Calculated properties

Within r2SCAN+rVV10, an N atom (bonded to 2 O of the surface) of reacted NF3 (split into N (on O) and 3 × F (on Hf)) on bare (001) surface of monoclinic HfO$_2$ (θ = 0.95 nm⁻²) (remark: the surface is metastable, as it has a lower form; other products may be lower) is found to have a smallest r(N–O) to a substrate atom of 1.23 angstrom, a longest N–O bond length to the surface of 1.28 angstrom and a z − z(top heavy atom of the adsorbate-free surface) of 1.1 angstrom.